{"formula": "Ta₂BBr₂", "sg": "P-3m1", "xc": "r2SCAN+rVV10", "difference between the highest and the lowest plasma frequency [eV]": 4.25}
{"formula": "La₂TeI₂", "sg": "P-3m1", "xc": "r2SCAN+rVV10", "difference between the highest and the lowest plasma frequency [eV]": 2.87}
{"formula": "In₃Hf₂CCl₂", "sg": "P-3m1", "xc": "r2SCAN+rVV10", "difference between the highest and the lowest plasma frequency [eV]": 5.72}
{"formula": "Ca2PdH4", "sg": "I4/mmm", "xc": "r2SCAN+rVV10", "difference between the highest and the lowest plasma frequency [eV]": 1.88}
{"formula": "Cu₄NaS₄", "sg": "P-3m1", "xc": "r2SCAN+rVV10", "difference between the highest and the lowest plasma frequency [eV]": 3.26}
{"formula": "Nd₂SbTe₃", "sg": "P4₂/nmc", "xc": "r2SCAN+rVV10", "difference between the highest and the lowest plasma frequency [eV]": 5.36}
{"formula": "Lu4PbC2Sb", "sg": "P63/mmc", "xc": "r2SCAN+rVV10", "difference between the highest and the lowest plasma frequency [eV]": 5.25}
{"formula": "RhBaN", "sg": "P4/mmm", "xc": "r2SCAN+D3", "difference between the highest and the lowest plasma frequency [eV]": 7.78}
{"formula": "Tl₅Ca₂N", "sg": "P-3m1", "xc": "r2SCAN+rVV10", "difference between the highest and the lowest plasma frequency [eV]": 4.80}
{"formula": "Zr₂PCl₂", "sg": "P-3m1", "xc": "r2SCAN+rVV10", "difference between the highest and the lowest plasma frequency [eV]": 4.91}
{"formula": "Ta₃LuC₃N", "sg": "P4/nmm", "xc": "derived from a sum over the Fermi surface (r2SCAN on LDA's structure, without spin-orbit coupling)", "difference between the highest and the lowest plasma frequency [eV]": 3.23}
{"formula": "Hf₂BCl₂", "sg": "R-3m", "xc": "r2SCAN+rVV10", "difference between the highest and the lowest plasma frequency [eV]": 3.10}